First-principles data

* Co1 In4 Ni1 Y2 [#38]: AM05 calculated Eg 0.00 eV